First-principles data

formula & symmetry & case & theory & remark & result & measured \\
\hline
Hf5CN4 & R-3m & - & PBEsol & - & density of electronic states g(E) within roughly 0.2 eV on either side of the Fermi level 0.303 states/eV per atom & - \\
cubic YO & F$\bar{4}$3m & (110) biaxial strain, ε = -1% & SCAN & - & density of electronic states g(E) within roughly 0.2 eV on either side of the Fermi level 0.730 states/eV per atom; mean Fermi speed 4.027 10⁵ m/s & - \\
tetragonal YMnAs$_2$ & P4/nmm & - & PBE & - & density of electronic states g(E) within roughly 0.2 eV on either side of the Fermi level 0.428 states/eV per atom; degree of spin polarisation around E$_F$ 1.24 %; maximum spin magnetic moment on a single atom 1.922 Bohr magnetons & - \\
orthorhombic Cr$_2$AlB$_2$ & Cmmm & (100) biaxial strain, ε = +1% & WC & - & density of electronic states g(E) within roughly 0.2 eV on either side of the Fermi level 0.470 states/eV per atom & - \\
SnReSe4 & P2/m & - & rev-vdW-DF2 & - & density of electronic states g(E) within roughly 0.2 eV on either side of the Fermi level 0.676 states/eV per atom; degree of spin polarisation around E$_F$ 16.66 %; maximum spin magnetic moment on a single atom 0.712 Bohr magnetons & - \\
hexagonal Ga$_2$SbCl & P$\bar{6}$m2 & - & LDA & - & density of electronic states g(E) within roughly 0.2 eV on either side of the Fermi level 0.236 states/eV per atom & - \\
cubic VRu & Pm$\bar{3}$m & using the VFe cell parameters & PBEsol & - & density of electronic states g(E) within roughly 0.2 eV on either side of the Fermi level 1.226 states/eV per atom; mean Fermi speed 3.928 10⁵ m/s; shear modulus (VRH average) 141.4 GPa; modulus of elasticity (Hill average) 386.9 GPa; c$_{11}$ 623.4 GPa; c$_{12}$ 418.8 GPa & - \\
orthorhombic Mg$_6$SnP & Amm2 & - & PBEsol & doubtful & density of electronic states g(E) within roughly 0.2 eV on either side of the Fermi level 0.362 states/eV per atom & - \\
trigonal Pb$_3$Si$_5$ & P3m1 & - & rev-vdW-DF2 & - & density of electronic states g(E) within roughly 0.2 eV on either side of the Fermi level 0.262 states/eV per atom & - \\
hcp Ni & - & - & MS2 & - & density of electronic states g(E) within roughly 0.2 eV on either side of the Fermi level 0.933 states/eV per atom; degree of spin polarisation around E$_F$ -66.46 %; maximum spin magnetic moment on a single atom 0.780 Bohr magnetons & Ni (fcc, Fm-3m): ordered moment = 0.6 μB (for Ni, 0 K, neutron diffraction) \\
cubic PbGe & F$\bar{4}$3m & [111] axis strained uniaxially by -0.8% & r²SCAN+rVV10 & - & density of electronic states g(E) within roughly 0.2 eV on either side of the Fermi level 0.138 states/eV per atom; E$_{strained}$ − E$_{unstrained}$ 0.493 meV/atom; uniaxial stress (tension positive) -0.605 GPa & - \\
Si3C2Ge & Imm2 & -3% biaxial strain in the (001) plane & r2SCAN & - & density of electronic states g(E) within roughly 0.2 eV on either side of the Fermi level 0.125 states/eV per atom & - \\
hexagonal MgNi$_2$Si & P6$_3$/mmc & - & PBEsol & - & density of electronic states g(E) within roughly 0.2 eV on either side of the Fermi level 0.534 states/eV per atom & - \\
tetragonal WAlN & P4/nmm & using the TaAlN cell parameters & PBE & - & density of electronic states g(E) within roughly 0.2 eV on either side of the Fermi level 0.367 states/eV per atom & - \\
monoclinic ordered Si$_{0.5}$Ge$_{0.2}$Sn$_{0.3}$ & Cm & (001) biaxial strain, ε = +1% & LDA & doubtful: the k-mesh, or the interpolation on it, may be too coarse & density of electronic states g(E) within roughly 0.2 eV on either side of the Fermi level 0.054 states/eV per atom & - \\
hexagonal NbPF & P$\bar{6}$m2 & - & rev-vdW-DF2 & doubtful & density of electronic states g(E) within roughly 0.2 eV on either side of the Fermi level 0.430 states/eV per atom & - \\
Fe2Pt3Ni3 & P4mm & +2% biaxial strain in the (001) plane & PBEsol & - & density of electronic states g(E) within roughly 0.2 eV on either side of the Fermi level 0.962 states/eV per atom; degree of spin polarisation around E$_F$ -52.63 %; maximum spin magnetic moment on a single atom 3.051 Bohr magnetons; E$_{strained}$ − E$_{unstrained}$ 7.928 meV/atom; mean in-plane normal stress in the tension-positive convention 4.928 GPa & - \\
Au & - & - & PBE & - & density of electronic states g(E) within roughly 0.2 eV on either side of the Fermi level 0.291 states/eV per atom; mean Fermi speed 13.29 10⁵ m/s; shear modulus (VRH average) 20.01 GPa; modulus of elasticity (Hill average) 57.32 GPa; c$_{11}$ 149.8 GPa; c$_{12}$ 137.1 GPa & shear modulus = 27 GPa (polycrystal, pure, annealed), Young's modulus = 79 GPa (annealed), C11 = 186 GPa (fcc), C12 = 163.8 GPa (fcc, single crystal, 298 K) \\
cubic TaSi & Fm$\bar{3}$m & - & PBEsol & - & density of electronic states g(E) within roughly 0.2 eV on either side of the Fermi level 0.577 states/eV per atom; mean Fermi speed 6.556 10⁵ m/s & - \\
MnCoPd2 & Pmmm & +1% uniaxial strain along [001], other dimensions held & PBE & - & density of electronic states g(E) within roughly 0.2 eV on either side of the Fermi level 0.834 states/eV per atom; mean Fermi speed 3.062 10⁵ m/s; degree of spin polarisation around E$_F$ -63.18 %; maximum spin magnetic moment on a single atom 3.642 Bohr magnetons; E$_{strained}$ − E$_{unstrained}$ 1.205 meV/atom; uniaxial stress (tension positive) 2.611 GPa & - \\
α-Sn & Fd-3m & at 1.5 GPa & LDA & - & density of electronic states g(E) within roughly 0.2 eV on either side of the Fermi level 0.051 states/eV per atom & - \\
trigonal AuCuSn$_2$ & P$\bar{3}$m1 & -4.5% strain along [1$\bar{1}$00], no Poisson relaxation & PBE & - & density of electronic states g(E) within roughly 0.2 eV on either side of the Fermi level 0.336 states/eV per atom; mean Fermi speed 11.11 10⁵ m/s; uniaxial stress (tension positive) -5.383 GPa & - \\
Co4InBi & P-6m2 & at 3 GPa & SCAN & doubtful: the run may have ended in a false, metastable or unconverged electronic or spin state & density of electronic states g(E) within roughly 0.2 eV on either side of the Fermi level 1.419 states/eV per atom; degree of spin polarisation around E$_F$ -77.28 %; maximum spin magnetic moment on a single atom 1.747 Bohr magnetons & - \\
tetragonal Ag$_2$Cd & I4/mmm & +1.5% (001) biaxial strain, out-of-plane dimension fixed & r2SCAN & - & density of electronic states g(E) within roughly 0.2 eV on either side of the Fermi level 0.279 states/eV per atom & - \\
tetragonal VCoB$_2$ & I$\bar{4}$m2 & at p = 5 GPa & PBE & - & density of electronic states g(E) within roughly 0.2 eV on either side of the Fermi level 0.484 states/eV per atom & - \\
rhombohedral CSi$_3$ & R3m & +2.4% (0001) biaxial strain, out-of-plane dimension fixed & optB86b-vdW & - & density of electronic states g(E) within roughly 0.2 eV on either side of the Fermi level 0.164 states/eV per atom; mean Fermi speed 5.270 10⁵ m/s & - \\
tetragonal Cs$_2$AgF$_4$ & I4/mmm & - & PBE & doubtful: a missing or small moment may come from starting with too little spin, or none & density of electronic states g(E) within roughly 0.2 eV on either side of the Fermi level 0.475 states/eV per atom & - \\
Ru4Ir & P-3m1 & -1.5% uniaxial strain along [0001] & PBE & - & density of electronic states g(E) within roughly 0.2 eV on either side of the Fermi level 0.821 states/eV per atom; E$_{strained}$ − E$_{unstrained}$ 5.948 meV/atom; uniaxial stress (tension positive) -9.012 GPa & - \\
orthorhombic TiMoCSn & Pmm2 & - & r²SCAN+rVV10 & - & density of electronic states g(E) within roughly 0.2 eV on either side of the Fermi level 0.972 states/eV per atom & - \\
B2 AuZn & Pm$\bar{3}$m & - & revPBE & - & density of electronic states g(E) within roughly 0.2 eV on either side of the Fermi level 0.236 states/eV per atom; mean Fermi speed 15.03 10⁵ m/s & - \\
monoclinic Ni$_3$Al$_4$ & C2/m & using the Ni$_3$Sn$_4$ cell parameters & LDA & - & density of electronic states g(E) within roughly 0.2 eV on either side of the Fermi level 0.503 states/eV per atom & - \\
orthorhombic FeCo$_3$ & Cmmm & [001] axis strained uniaxially by +2.25% & PBE & - & density of electronic states g(E) within roughly 0.2 eV on either side of the Fermi level 1.024 states/eV per atom; mean Fermi speed 3.050 10⁵ m/s; degree of spin polarisation around E$_F$ -69.12 %; maximum spin magnetic moment on a single atom 2.523 Bohr magnetons & - \\